Calculated properties

wurtzite-type AlN with zinc substituted on 6.25% and tungsten on 2.08% of the cation sites, stress-free, Al44Zn3WN48 SQS supercell, one configuration, monodomain | PBEsol (remark: not checked against measurements) | stress-form piezoelectric constant (e33) 1.63 C/m² | stress-form piezoelectric constant (e31) -0.64 C/m² | stress-form piezoelectric constant (e15) -0.32 C/m² | e31,f -1.18 C/m²
wurtzite Al0.75Sc0.25N alloyed with Y at 12.5% of the cation sites, stress-free, Al30Sc12Y6N48 SQS supercell, one configuration, monodomain | LDA (remark: not checked against measurements) | stress-form piezoelectric constant (e33) 2.87 C/m² | stress-form piezoelectric constant (e31) -0.83 C/m² | stress-form piezoelectric constant (e15) -0.30 C/m² | e31,f -2.86 C/m²
wurtzite ZnO alloyed with Cd at 25% of the cation sites, (0001) film, biaxial strain ε = +3%, one Zn36Cd12O48 quasirandom cell, no domain walls | PBEsol (remark: not checked against measurements; the gap is narrow, which makes responses unsure) | stress-form piezoelectric constant (e33) 1.88 C/m² | stress-form piezoelectric constant (e31) -0.41 C/m² | stress-form piezoelectric constant (e15) -0.40 C/m² | e31,f -1.80 C/m²
polar Pca2₁ phase of HfO2 with 12.5 cat.% Al and F on 6.25% of anion sites, zero stress, single Hf28Al4O60F4 SQS, single domain, axis 1 ∥ long axis, axis 3 ∥ P (fluorite reference) | HSE06 (remark: not checked against measurements; a more distorted form of the stress-free polar phase is lower) | stress-form piezoelectric constant (e33) -2.24 C/m² | stress-form piezoelectric constant (e31) -3.95 C/m² | stress-form piezoelectric constant (e32) -1.92 C/m² | stress-form piezoelectric constant (e15) -0.84 C/m² | stress-form piezoelectric constant (e24) 0.26 C/m²
wurtzite-type Al0.75Sc0.25N with zinc substituted on 2.08% and hafnium on 2.08% of the cation sites, stress-free, Al34Sc12HfZnN48 SQS supercell, one configuration, monodomain | r2SCAN+rVV10 (remark: not checked against measurements) | stress-form piezoelectric constant (e33) 2.23 C/m² | stress-form piezoelectric constant (e31) -0.70 C/m² | stress-form piezoelectric constant (e15) -0.28 C/m² | e31,f -1.88 C/m²
wurtzite Al0.75Sc0.25N doped with Hf (6.25% of cation sites), charge-compensated by cation vacancies (2.08% of cation sites), stress-free, Al32Sc12Hf3N48 SQS supercell, one configuration, monodomain | PBEsol (remark: not checked against measurements) | stress-form piezoelectric constant (e33) 2.93 C/m² | stress-form piezoelectric constant (e31) -0.71 C/m² | stress-form piezoelectric constant (e15) -0.22 C/m² | e31,f -2.64 C/m²
wurtzite AlN with Sr on 12.5% of the cation sites and Zr on 12.5% of the cation sites, stress-free, one quasi-random Al36Sr6Zr6N48 cell, single domain | LDA (remark: not checked against measurements) | stress-form piezoelectric constant (e33) 1.58 C/m² | stress-form piezoelectric constant (e31) -0.67 C/m² | stress-form piezoelectric constant (e15) -0.39 C/m² | e31,f -1.39 C/m²
polar orthorhombic (Pca21) Hf0.5Zr0.5O2 with uncompensated vacancies on 1.56% of the O sites, (111) film at +2% biaxial strain, one quasi-random Hf16Zr16O63 cell, single domain, axis 1 the long one and 3 along the polarization as counted from fluorite | LDA (remark: not checked against measurements) | stress-form piezoelectric constant (e33) -1.61 C/m² | stress-form piezoelectric constant (e31) -1.65 C/m² | stress-form piezoelectric constant (e32) -1.56 C/m² | stress-form piezoelectric constant (e15) -0.24 C/m² | stress-form piezoelectric constant (e24) 0.77 C/m²
wurtzite-structure AlN alloyed with Sc at 50% cation-site occupancy, Sc atoms filling entire columns along c, fully relaxed Al24Sc24N48 supercell, single-domain | PBEsol (remark: functionals disagree widely) | stress-form piezoelectric constant (e33) 4.60 C/m²
wurtzite ZnO with 4.17% uncompensated vacancies on the oxygen sublattice, fully relaxed Zn48O46 supercell, single-domain | HSE06 (remark: not checked against measurements) | stress-form piezoelectric constant (e33) 1.05 C/m² | stress-form piezoelectric constant (e31) -0.48 C/m² | stress-form piezoelectric constant (e15) -0.35 C/m² | e31,f -0.96 C/m²
wurtzite-phase GaN, (0001) thin film under +2% epitaxial strain, equal biaxial, single domain | PBEsol (remark: not checked against measurements) | stress-form piezoelectric constant (e33) 0.97 C/m² | stress-form piezoelectric constant (e31) -0.23 C/m² | stress-form piezoelectric constant (e15) -0.19 C/m² | e31,f -0.47 C/m²
wurtzite GaN alloyed with Sc at 45.8% of the cation sites, stress-free, Ga26Sc22N48 SQS supercell, one configuration, monodomain | LDA (remark: not checked against measurements) | stress-form piezoelectric constant (e33) 2.40 C/m² | stress-form piezoelectric constant (e31) -0.62 C/m² | stress-form piezoelectric constant (e15) -0.24 C/m² | e31,f -2.49 C/m²
Pca2_1 Hf0.5Zr0.5O2:(Gd,Ga) with 3.12% Gd and 3.12% Ga on the cation sublattice and 1.56% charge-compensating V_O on the O sublattice, zero stress, single Hf15Zr15GdGaO63 SQS, single domain, axis 1 ∥ long axis, axis 3 ∥ P (fluorite reference) | HSE06 (remark: not checked against measurements) | stress-form piezoelectric constant (e33) -1.09 C/m² | stress-form piezoelectric constant (e31) -1.64 C/m² | stress-form piezoelectric constant (e32) -1.38 C/m² | stress-form piezoelectric constant (e15) -0.22 C/m² | stress-form piezoelectric constant (e24) 0.64 C/m²
Pca2₁ Hf0.5Zr0.5O2 with 6.25% Ce on the cation sites, single-domain (001) epitaxial film at 0% in-plane biaxial strain, single Hf15Zr15Ce2O64 SQS, 1 ∥ long axis, 3 ∥ polarization defined relative to the fluorite phase | PBEsol (remark: not checked against measurements) | stress-form piezoelectric constant (e33) -1.51 C/m² | stress-form piezoelectric constant (e31) -1.49 C/m² | stress-form piezoelectric constant (e32) -1.59 C/m² | stress-form piezoelectric constant (e15) -0.20 C/m² | stress-form piezoelectric constant (e24) 0.72 C/m²
Sc-substituted polar orthorhombic Hf0.5Zr0.5O2 with Sc on 12.5% of cation sites and 3.12% of the O sites vacant to compensate it, single-domain (111) epitaxial film at +2% in-plane biaxial strain, single Hf14Zr14Sc4O62 SQS, 1 ∥ long axis, 3 ∥ polarization defined relative to the fluorite phase | r2SCAN+rVV10 (remark: not checked against measurements; the polar phase is strongly distorted; functionals disagree widely) | stress-form piezoelectric constant (e33) -0.23 C/m²
polar Pca2₁ phase of ZrO2 with 6.25 cat.% La and compensating vacancies on 1.56% of O sites, the La filling adjacent cation planes perpendicular to b in turn, stress-free Zr30La2O63 cell, monodomain, 1 = long axis, 3 = polarization direction with fluorite as the nonpolar reference | PBEsol (remark: not checked against measurements) | stress-form piezoelectric constant (e33) -1.67 C/m² | stress-form piezoelectric constant (e31) -1.67 C/m² | stress-form piezoelectric constant (e32) -1.63 C/m² | stress-form piezoelectric constant (e15) -0.36 C/m² | stress-form piezoelectric constant (e24) 0.75 C/m²
wurtzite GaN alloyed with B at 6.25% of the cation sites, stress-free, Ga45B3N48 SQS supercell, one configuration, monodomain | r2SCAN (remark: not checked against measurements) | stress-form piezoelectric constant (e33) 0.62 C/m² | stress-form piezoelectric constant (e31) -0.37 C/m² | stress-form piezoelectric constant (e15) -0.24 C/m² | e31,f -0.52 C/m²
oxygen-deficient, aluminum-doped HfO2 in the polar Pca21 structure (compensating vacancies on 3.12% of O sites, dopants on 12.5% of cation sites and filling adjacent cation layers one by one along the c axis), stress-free Hf28Al4O62 cell, monodomain, 1 = long axis, 3 = polarization direction with fluorite as the nonpolar reference | PBEsol (remark: not checked against measurements) | stress-form piezoelectric constant (e33) -1.13 C/m² | stress-form piezoelectric constant (e31) -1.85 C/m² | stress-form piezoelectric constant (e32) -1.21 C/m² | stress-form piezoelectric constant (e15) -0.35 C/m² | stress-form piezoelectric constant (e24) 0.83 C/m²
wurtzite ZnO alloyed with Cd at 4.17% of the cation sites, stress-free, Zn46Cd2O48 SQS supercell, one configuration, monodomain | PBEsol (remark: not checked against measurements) | stress-form piezoelectric constant (e33) 1.26 C/m² | stress-form piezoelectric constant (e31) -0.65 C/m² | stress-form piezoelectric constant (e15) -0.50 C/m² | e31,f -1.30 C/m²
polar orthorhombic ZrO2 (space group Pca2_1) with 6.25% of the cations replaced by La and 3.12% by W, zero stress, single Zr29La2WO64 SQS, single domain, axis 1 ∥ long axis, axis 3 ∥ P (fluorite reference) | r2SCAN (remark: not checked against measurements) | stress-form piezoelectric constant (e33) -1.68 C/m² | stress-form piezoelectric constant (e31) -2.45 C/m² | stress-form piezoelectric constant (e32) -1.99 C/m² | stress-form piezoelectric constant (e15) -0.39 C/m² | stress-form piezoelectric constant (e24) 0.66 C/m²
wurtzite Zn0.67Mg0.33O doped with Ce (2.08% of cation sites), charge-compensated by cation vacancies (2.08% of cation sites), stress-free, Zn30Mg16CeO48 SQS supercell, one configuration, monodomain | HSE06 (remark: not checked against measurements) | stress-form piezoelectric constant (e33) 1.35 C/m² | stress-form piezoelectric constant (e31) -0.47 C/m² | stress-form piezoelectric constant (e15) -0.37 C/m² | e31,f -1.12 C/m²
polar orthorhombic (Pca21) HfO2 with Sc on 12.5% of the cation sites and compensating vacancies on 3.12% of the O sites, (111) film at +2% biaxial strain, one quasi-random Hf28Sc4O62 cell, single domain, axis 1 the long one and 3 along the polarization as counted from fluorite | r2SCAN (remark: not checked against measurements) | stress-form piezoelectric constant (e33) -0.47 C/m² | stress-form piezoelectric constant (e31) -1.80 C/m² | stress-form piezoelectric constant (e32) -1.10 C/m² | stress-form piezoelectric constant (e15) -0.18 C/m² | stress-form piezoelectric constant (e24) 0.77 C/m²
Be-substituted polar orthorhombic HfO2 with Be on 3.12% of cation sites and 1.56% of the O sites vacant to compensate it, single-domain (111) epitaxial film at 0% in-plane biaxial strain, single Hf31BeO63 SQS, 1 ∥ long axis, 3 ∥ polarization defined relative to the fluorite phase | PBEsol (remark: not checked against measurements) | stress-form piezoelectric constant (e33) -1.68 C/m² | stress-form piezoelectric constant (e31) -1.53 C/m² | stress-form piezoelectric constant (e32) -1.48 C/m² | stress-form piezoelectric constant (e15) -0.17 C/m² | stress-form piezoelectric constant (e24) 0.59 C/m²
wurtzite GaN with Sc on 8.33% of the cation sites, (0001) film at +3% biaxial strain, one quasi-random Ga44Sc4N48 cell, single domain | r2SCAN+rVV10 (remark: not checked against measurements) | stress-form piezoelectric constant (e33) 1.52 C/m² | stress-form piezoelectric constant (e31) -0.21 C/m² | stress-form piezoelectric constant (e15) -0.14 C/m² | e31,f -0.71 C/m²